First-principles data

Crystal  Symmetry  System  Theory  Remark  E_vac − E_CBM [eV]
TlPS3  Immm  (110) surface, 10.2 Å film  DFT (PBEsol)  -  4.0
In2Sb4Te9  No. 8  2D slab, layer count 1  rev-vdW-DF2  doubtful  4.8
tungsten ditelluride  -  Se_Te in a sheet, Se doping level: 7.14%  HSE06 hybrid DFT  doubtful  3.5
Y2AuP2O  No. 12  (110)-oriented surface, 3.8 Å slab  HSE06 hybrid DFT  -  4.2